First-principles data

crystal; space group; system; method; result
Al4CuRu4Nb; Amm2; -; r²SCAN; average DOS within approximately ±0.4 eV of the Fermi level 0.312 states/eV per atom
AlPtMo5Ti; Pmm2; neutral Mo-on-Pt antisite defect, supercell of 32 atoms; SOGGA; average DOS within approximately ±0.4 eV of the Fermi level 0.905 states/eV per atom
AgLa2Sr; P4mm; neutral La vacancy (next to 4 Ag, 8 La and 1 Sr), supercell of 32 atoms; r2SCAN+SOC; average DOS within approximately ±0.4 eV of the Fermi level 1.130 states/eV per atom
Fe2CaSi2; I4/mmm; Si-site Ge, on 1 of 10 sublattice sites; GGA-PBEsol; "average DOS within approximately ±0.4 eV of the Fermi level 0.875 states/eV per atom; spin polarization near the Fermi level -40.23 %; net spin magnetisation per cell 7.212 Bohr magnetons; largest atomic spin magnetic moment 0.880 Bohr magnetons"
Ta3HfC2; C2/m; -; LDA; average DOS within approximately ±0.4 eV of the Fermi level 0.525 states/eV per atom
PtMn3Nb2; P63/mmc; -; LDA; average DOS within approximately ±0.4 eV of the Fermi level 1.027 states/eV per atom
Pd2RuSc3; P4/mmm; neutral Ru vacancy, supercell of 24 atoms; GGA-PBEsol; average DOS within approximately ±0.4 eV of the Fermi level 0.589 states/eV per atom
Ga2Al4N5As; Cm; neutral N vacancy (site 3 of 5), 24-atom cell; r²SCAN; average DOS within approximately ±0.4 eV of the Fermi level 0.126 states/eV per atom
Mo2Zr2SiGe; P21/m; -; r²SCAN; "average DOS within approximately ±0.4 eV of the Fermi level 0.437 states/eV per atom; energy of mixing ΔE_mix (reference states: ZrMoSi and ZrMoGe, both in space group Pnma) -1.062 meV per atom"
La2Au4AgGa3; C222; Sn substituting for Ga (4-fold site), 1 in 9; MS0; average DOS within approximately ±0.4 eV of the Fermi level 0.529 states/eV per atom
ordered InAs0.25Sb0.75; P3m1; neutral In-on-Sb antisite defect (site 1 of 3), supercell of 32 atoms; GGA-PBEsol; average DOS within approximately ±0.4 eV of the Fermi level 0.183 states/eV per atom
Pt5Ni3Si8Ge8; I4/mmm; -; r2SCAN+rVV10; average DOS within approximately ±0.4 eV of the Fermi level 0.324 states/eV per atom
Ga4NiRh3Ca2; P-4m2; neutral Ga-on-Rh antisite defect (4-fold site), supercell of 30 atoms; r2SCAN+SOC; average DOS within approximately ±0.4 eV of the Fermi level 0.455 states/eV per atom
Cu4ScMg; F-43m; -; N12-SX; average DOS within approximately ±0.4 eV of the Fermi level 0.354 states/eV per atom
L12-ordered Pt3Co; -; Co-site Ta, on 1 of 8 sublattice sites; GGA-PBEsol; "average DOS within approximately ±0.4 eV of the Fermi level 1.306 states/eV per atom; spin polarization near the Fermi level -42.80 %; largest atomic spin magnetic moment 2.004 Bohr magnetons"
AlGa2Sc2; P4/mbm; neutral Al-on-Sc antisite defect, supercell of 30 atoms; MS-B86bl; average DOS within approximately ±0.4 eV of the Fermi level 0.464 states/eV per atom
GaInNb4C2; P-6m2; neutral In vacancy, supercell of 32 atoms; r2SCAN+SOC; average DOS within approximately ±0.4 eV of the Fermi level 0.439 states/eV per atom
TaSiTe; P4/nmm; -; rVV10; average DOS within approximately ±0.4 eV of the Fermi level 0.444 states/eV per atom
Ta3B2; P4/mbm; Ta-site Ag (6-fold site), on 1 of 24 sublattice sites; HSE; average DOS within approximately ±0.4 eV of the Fermi level 0.238 states/eV per atom
ordered Sn0.125Ge0.875; Imm2; -; GGA-PBEsol; average DOS within approximately ±0.4 eV of the Fermi level 0.086 states/eV per atom
Ni4La6N6SbP3; Amm2; -; r²SCAN; "average DOS within approximately ±0.4 eV of the Fermi level 0.320 states/eV per atom; energy of mixing ΔE_mix (reference states: La3Ni2N3P2 and La3Ni2N3Sb2, both in space group I4/mmm) 12.07 meV per atom"
Al12Ni; Im-3; neutral Ni vacancy, supercell of 52 atoms; LDA; average DOS within approximately ±0.4 eV of the Fermi level 0.393 states/eV per atom
IrCuCl6; C2/m; neutral Ir vacancy, supercell of 32 atoms; BEEF-vdW; "average DOS within approximately ±0.4 eV of the Fermi level 0.791 states/eV per atom; spin polarization near the Fermi level -33.49 %; net spin magnetisation per cell 6.44 Bohr magnetons; largest atomic spin magnetic moment 0.627 Bohr magnetons"
Cu3SbTe4; I-42m; -; OFR2; average DOS within approximately ±0.4 eV of the Fermi level 0.400 states/eV per atom